Ag2InBSe4 [I-4] was studied in GGA-PBEsol, where its calculated E<sub>g</sub>^dir equals 0.636 eV. Within GGA-PBEsol, BaPdO<sub>3</sub> [P6<sub>3</sub>mc, #186] is found to have a G<sub>H</sub> of 28.09 GPa, an aggregate Young's modulus Y (VRH) of 74.23 GPa, an elastic modulus C<sub>11</sub> of 118.9 GPa, an elastic modulus C<sub>12</sub> of 42.68 GPa and an elastic modulus C<sub>13</sub> of 27.71 GPa. Within SevenNet-l3i5 (machine-learned potential), ScAl<sub>3</sub>Si<sub>2</sub>O<sub>10</sub> [Pnn2, #34] is found to have a cell volume per atom of 11.7 Å³/atom. Within GGA-PBEsol, RuRh<sub>2</sub>Ag [P4/mmm, #123] is found to have a cell volume per atom of 14.2 Å³/atom. Within r²SCAN+SOC, TaTi3Si2Ge2 [Pmmm] (remark: doubtful: it includes the strain energy of another functional's geometry) is found to have a ΔH<sub>f</sub> of -0.40 eV/atom. HfZrC [P3m1] was studied in GAM, where its softest optical mode frequency at q = 0 (negative if unstable) equals 147.8 cm⁻¹. Within GGA-PBEsol, Ti<sub>6</sub>PdIn [Pm-3, #200] is found to have a softest optical mode frequency at q = 0 (negative if unstable) of 119.0 cm⁻¹, an electron-phonon coupling strength λ of 0.567 and an average distance an electron travels between collisions at room temperature of 2.106 nm. Within LAK, Heusler HfPd<sub>2</sub>Al [Fm-3m, #225] is found to have a density of electronic states g(E) within roughly 0.4 eV on either side of the Fermi level of 0.515 states/eV per atom. Within HSE, CaLu<sub>2</sub>Au<sub>3</sub> [P4/mmm, #123] (remark: doubtful: it includes the strain energy of another functional's geometry) is found to have a ΔH<sub>f</sub> of -0.84 eV/atom. LaPbSOCl [Pm, #6] was studied in GGA-PBEsol (remark: doubtful), where its orientationally averaged effective hole mass (harmonic average) equals 2.522 m_0. Within MACE-MPA-0 (machine-learned potential), Sr2Cu [Pnnm] is found to have a softest optical mode frequency at q = 0 (negative if unstable) of 42.34 cm⁻¹. Within MS-PBEl, GaAg<sub>3</sub> [P-6m2, #187] (constrained to the AuAg<sub>3</sub> lattice) is found to have a density of electronic states g(E) within roughly 0.2 eV on either side of the Fermi level of 0.225 states/eV per atom. Within PET-MAD-S 1.6 (machine-learned potential), Cu<sub>2</sub>Si [P-62m, #189] is found to have a compression modulus of 128 GPa. Within r²SCAN, ordered Ge<sub>0.4</sub>Sn<sub>0.6</sub> [R3m, #160] is found to have a cell volume per atom of 30.1 Å³/atom. Within GGA-PBEsol, YAlN<sub>2</sub> [P2/m, #10] (constrained to the ScAlN<sub>2</sub> lattice) is found to have a mean nearest-neighbour distance of 2.071 Å and a mean distance d<sub>avg</sub> of the 6 nearest atoms from the Y site of 2.224 Å. Within rSCAN, ordered Ga<sub>0.5</sub>Al<sub>0.5</sub>As<sub>0.5</sub>Sb<sub>0.5</sub> [Pmm2, #25] ((001) in-plane biaxial strain of -2.4%) is found to have a strain energy of 10.31 meV per atom and an average in-plane stress (tensile positive) of -2.674 GPa. Au2AgCuIn2 [P-4m2] was studied in PBEsol+SOC, where its density of electronic states g(E) within roughly 0.2 eV on either side of the Fermi level equals 0.381 states/eV per atom. Within PET-OMat-S (machine-learned potential), Hf2VN3 [Immm] is found to have a softest optical mode frequency at q = 0 (negative if unstable) of 45.47 cm⁻¹. Experiment gives CaF2 (Fm-3m) a formation enthalpy of -1228 kJ/mol, or -4.2425 eV/atom (298 K). Within PET-MAD-S 1.6 (machine-learned potential), calcium difluoride (CaF<sub>2</sub>) [P4<sub>2</sub>/mnm, #136] is found to have a ΔH<sub>f</sub> of -4.18 eV/atom. Pd<sub>3</sub>Au [I4/mmm, #139] was studied in GGA-PBEsol, where its ΔE (vs. Pm-3m phase) equals 0.91 meV per atom. Within HSE, Au2CdI4 [I-42m] is found to have a ΔH<sub>f</sub> of -0.40 eV/atom. Within GGA-PBEsol, BeZnSnSiAs4 [I-4] is found to have a cell volume per atom of 21.7 Å³/atom. MgHf<sub>3</sub>P<sub>4</sub> [Pm-3m, #221] was studied in HISS, where its softest optical mode frequency at q = 0 (negative if unstable) equals 77.61 cm⁻¹. Within GGA-PBEsol, Y<sub>2</sub>Sc<sub>2</sub>Ge<sub>2</sub>N [I4/mmm, #139] is found to have a room-temperature resistivity of 78.4 μΩ cm.